First-principles data

formula, system, theory, remark, result
amorphous InGaZnO4 of low density (5.53 g/cm³), "Zn atom (bonded to 3 O; to 4 O without the defect; 3.08 Å from the defect) at interstitial H (charge +1; as a hydroxyl; nearest metals Ga at 2.5 Å, In at 2.7 Å, In at 2.7 Å, In at 2.8 Å and Zn at 3.1 Å)", r2SCAN, "not checked against measurements; a learned potential made the glass; without the cell's charged background, about 0.2 eV higher per unit of positive charge; with the core hole its sign may differ", "Zn 1s XPS binding energy shift (initial-state approximation) referenced to the mean of all Zn sites in the defect-free film 0.78 eV; Zn 1s binding energy shift in the initial-state approximation, relative to the same atom without the defect 0.23 eV"
α-cristobalite SiO₂(101) slab with single (Q3) silanols at a coverage of 4.9 nm⁻², "Hf atom (in C11H13Hf; bonded to 11 C, and to O of the surface) of the adsorbed product of the step O-H* + HfCp2Me2 → O-Hf(C5H5)2Me* + CH4, adsorption density 0.61 nm⁻²", r²SCAN ΔSCF on r²SCAN+rVV10 geometries, "its lab check passed, but had no case like this; its calibration, in a metal, may not carry over; the product may have lower forms; less sure for a transition metal in a compound", "Hf 4f7/2 BE (vs. E_vac of the adsorbate-free surface, one-point calibration to experiment) 21.50 eV"
(0001) face of ruthenium with 25% of its hcp hollows filled by oxygen in a 2×2 superstructure, "O atom (in C5CrO5; bonded to C, and to Ru of the surface; one of 2 alike) of reacted Cr(CO)6 (split into C5CrO5 (on Ru) and CO (on Ru)), adsorption density 0.99 nm⁻²", PBEsol ΔSCF on r²SCAN+rVV10 geometries, "its lab check passed, but had no case like this; other products may be lower", oxygen 1s electron binding energy below the Fermi level after calibration against a single experimental peak 531.40 eV
a free-standing (101) film of 5 cation layers cut from tetragonal (P42/nmc) HfO2, "indexed on a 3.6 × 3.6 × 5.2 Å cell, with 1 × (O replaced by 2 F) on each face per 45 Å² cell", r²SCAN+rVV10, not checked against measurements; it may have no barrier to the lower form; only metastable; the k-mesh can miss a band edge, ionization energy averaged over both surfaces 8.25 eV; electron affinity χ (two-surface average) 3.21 eV; calculated electronic band gap (counting any surface states) 5.04 eV
CH₃Br* on Mo(110), -, detailed balance with unit sticking on r²SCAN+rVV10//rev-vdW-DF2, the same calculation in rev-vdW-DF2 missed its lab check on binding energies, log10 k_des (s⁻¹) at 200 °C 4.8; log10 k_des (s⁻¹) at 300 °C 6.5; log10 k_des (s⁻¹) at 400 °C 7.7